{"compound": "chlorine-passivated Si(100)-2×1 surface with one chlorine atom on each dimer atom", "system": "etch step (*Si)2(*SiCl)Si• + FNO(g) → (*Si)2(*SiCl)SiF + NO(g) (the dangling bond taking F from FNO), cell area 1.18 nm²", "method": "HSE06-D3(BJ)//r²SCAN+rVV10 with a ωB97M-V cluster correction", "remark": "not checked against measurements; its electronic state is in doubt", "energy change on forming the adsorbed products from the separated reactants [eV]": -3.24, "desorption energy of the gas-phase product [eV]": 0.07}
{"compound": "amorphous InGaO_x (In/Ga = 1/5)", "system": "In atom (bonded to 6 O; 3.26 Å from the defect) at interstitial H (charge -1; as H on metal; nearest metals Ga at 1.7 Å, Ga at 1.8 Å, Ga at 2.3 Å, Ga at 2.8 Å and In at 3.3 Å)", "method": "DFT (r2SCAN)", "remark": "not checked against measurements; a learned potential made the glass; usually not the lowest form at this charge; without the cell's charged background, about 0.2 eV higher per unit of positive charge; with the core hole its sign may differ", "initial-state In 1s core-level shift (CLS) from the mean In binding energy in the defect-free film [eV]": 0.13, "defect-induced initial-state shift in the In 1s binding energy of the same atom [eV]": 0.18}
{"compound": "gas-phase reaction Se(NEt2)2 → Se(NEt2) + NEt2", "method": "r²SCAN-D4//PBE0-D3(BJ)", "remark": "not checked against measurements", "enthalpy of bond dissociation at 298 K [kJ mol⁻¹]": 144.5}
{"compound": "alpha-Al2O3", "space_group": "R-3c", "system": "F on O's site, charge -1, F relaxed off the site, like an interstitial beside a vacancy, no free-carrier scattering, 1e20 defects/cm³, averaged over directions", "method": "HSE06 (partly with r²SCAN force constants) + T-matrix and Boltzmann transport", "remark": "the same calculation in r2SCAN missed its lab check on dopants that give free carriers; the defect's scattering is probably a little low", "κL (300 K, boundary MFP 20 nm) [W/(m K)]": 10.3, "κL (300 K, boundary MFP 100 nm) [W/(m K)]": 15.2, "κL (300 K, boundary MFP 1000 nm) [W/(m K)]": 20.8}
{"compound": "adsorbed SiCl2CH3 on the Ru/Si-terminated (110) surface of CsCl-type RuSi", "method": "rev-vdW-DF2", "minimum bond length from adsorbed-species silicon to surface ruthenium [Å]": 2.37, "minimum bond length from adsorbed-species chlorine to surface ruthenium [Å]": 2.56, "adsorbate C–H bond length [Å]": 1.10, "adsorbate C–Si bond length [Å]": 1.87, "longest intra-adsorbate Si-Cl bond length [Å]": 2.23}
{"compound": "monoclinic zirconium dioxide", "system": "cadmium at the zirconium position, charge 0, atom: Cd with 6 O at 2.15 to 2.43 Å, part of the defect", "method": "DFT (r2SCAN)", "ground-state Bader charge of Cd [e]": 1.34}
{"compound": "NiAl", "space_group": "Pm-3m", "system": "W migration by the vacancy mechanism, on Al's site, paired with a vacancy of Al", "method": "optB86b-vdW on r²SCAN geometries", "remark": "not checked against measurements", "solute–vacancy binding energy (positive = attractive) [eV]": 0.35}
{"compound": "anatase modification of TiO2", "system": "film with -2% equibiaxial strain in the (001) plane, I41/amd symmetry, undistorted anatase axes ordered a ≤ b", "method": "DFT (PBEsol)", "remark": "the same calculation in r2SCAN+rVV10 missed its lab check; r2SCAN+rVV10 missed a lab check of how strain shifts anatase's soft mode", "soft-mode frequency (E ∥ a) [cm⁻¹]": 255, "soft-mode frequency ωs in the b direction [cm⁻¹]": 255, "soft-mode frequency ωs in the c direction [cm⁻¹]": 320, "a-axis soft-mode contribution normalized to the a-axis ionic dielectric constant": 0.63, "b-axis soft-mode contribution normalized to the b-axis ionic dielectric constant": 0.63, "ratio of the soft-mode dielectric strength to the ionic permittivity along c": 1}
{"compound": "O2* → 2 O* on Cp-precovered Rh(111) (1.9 Cp/nm²)", "system": "supercell area of 1.57 nm²", "method": "harmonic transition-state theory on optB88-vdW//rev-vdW-DF2", "remark": "the same calculation in rev-vdW-DF2 missed its lab check on clean surfaces' barriers; any barrier to entering the layer is left out", "base-10 logarithm of the reaction probability per incident gas molecule at 300 °C, if not blocked by the layer": 0.0}
{"compound": "SiO2 (amorphous, low density)", "system": "one Kr atom, solute at rest in its lowest-energy site in one amorphous cell, centred 3.5 Å from the nearest atom of the solute-free host, minimum solute–host separation r(Kr–O) = 3.50 Å", "method": "r²SCAN+rVV10", "remark": "the glass is a bond-switching model", "Kr Bader charge [e]": 0.01, "largest single-atom displacement of the glass network [Å]": 0.02, "glass-network distortion energy ΔE_dist [eV]": 0.00}
{"compound": "copper (Cu)", "space_group": "No. 225", "system": "strained along the (110) plane normal, no lateral cell relaxation", "method": "RPBE", "remark": "past the first instability in r2SCAN", "true tensile stress at 37.5% strain [GPa]": 17.2, "true tensile stress at 38.2% strain [GPa]": 17.2, "true tensile stress at 39% strain [GPa]": 17.2, "true tensile stress at 39.8% strain [GPa]": 17.2, "true tensile stress at 40.5% strain [GPa]": 17.2, "true tensile stress at 42% strain [GPa]": 17.2}
{"compound": "Si2N2O glass", "system": "reaction Si-O + H2O → Si-OH + H-O of one molecule with one Si-O bond, for one representative 1.64 Å Si–O bond, attacked Si coordinated by 1 O and 3 N, leaving O by 2 Si, Si–O–Si angle 114°", "method": "r²SCAN+rVV10", "remark": "a learned potential made the glass; other bonds change too", "zero-point vibrational energy correction for the pre-reactive complex with respect to the separated molecule and glass [eV]": 0.15}